Simulation summary

an O vacancy near the interface of monoclinic HfO2(001) on amorphous SiO2, 0.7 Å into the monoclinic HfO2 from interface 1, at a site bonded to 2 Hf
functional: r²SCAN
remark: one site in one model; shallow levels aren't counted
equilibrium defect charge state for EF at the monoclinic HfO2 VBM: 2 e
stable charge with the Fermi level at the CBM of monoclinic HfO2: 0.00 e